First-principles data

HfZrO4 (P-1), Li on Zr's site, an ordered alloy, with the pure elements as reservoirs; HSE06 (remark: a hybrid suits this metal reservoir poorly; not checked against measurements); formation energy with Fermi level in mid gap 7.40 eV; most stable charge with Fermi level in mid gap -3 e; formation energy with Fermi level at valence band top (charge +1) 9.07 eV; formation energy with Fermi level at valence band top (charge 0) 10.58 eV; formation energy with Fermi level at valence band top (charge -1) 12.17 eV; formation energy with Fermi level at valence band top (charge -3) 15.57 eV